Calculated properties

According to RPBE, a (110)-oriented Heusler Co2FeGe surface (Fm-3m) (remark: on (110), nearest to Co) has a final-state energy EFS for H2 dissociation (adjacent fragments, RPBE) of -1.13 eV.
At the RPBE level, a (010)-oriented monoclinic Cu2CdGeTeSe3 surface (Cm) (remark: on (010), next to Cd, Cu and Se) shows a final-state energy EFS for H2 dissociation (adjacent fragments, RPBE) of 0.42 eV.
According to RPBE, a (101)-oriented tetragonal La4Zn3Bi8 surface (I-42m) (remark: on (101), next to Bi, La and Zn) has a final-state energy EFS for H2 dissociation (adjacent fragments, RPBE) of 0.36 eV.
According to RPBE, a (111)-oriented tetragonal YNiB4 surface (I4/mmm) (remark: on (111), next to B, Ni and Y) has a final-state energy EFS for H2 dissociation (adjacent fragments, RPBE) of -0.93 eV.
At the RPBE level, a (510)-oriented monoclinic Ti3Ni7 surface (C2/m) (remark: on (510), next to Ni and Ti) shows a final-state energy EFS for H2 dissociation (adjacent fragments, RPBE) of -1.10 eV.
According to RPBE, a (0001)-oriented hexagonal Sc4SnN3 surface (P6_3/mmc) (remark: on the Sc side of (0001), next to Sc) has a final-state energy EFS for H2 dissociation (adjacent fragments, RPBE) of -2.65 eV.
At the RPBE level, a (11-20)-oriented rhombohedral ZnAlSbTe surface (R3m) (remark: on (11−20), nearest to Al and Sb) shows a final-state energy EFS for H2 dissociation (adjacent fragments, RPBE) of 0.42 eV.
According to RPBE, a (0001)-oriented trigonal Ba8Nb7O24 surface (P3m1) (remark: on the Ba side of (0001), next to Nb and O) has a final-state energy EFS for H2 dissociation (adjacent fragments, RPBE) of 1.87 eV.
At the RPBE level, a (100)-oriented Mn3ZnN antiperovskite surface (remark: on the MnZn side of (100), next to Mn) shows a final-state energy EFS for H2 dissociation (adjacent fragments, RPBE) of 0.01 eV.
At the RPBE level, a (110)-oriented cubic Ru2BeSi surface (Fm-3m) (remark: on (110), next to Be and Ru) shows a final-state energy EFS for H2 dissociation (adjacent fragments, RPBE) of -0.68 eV.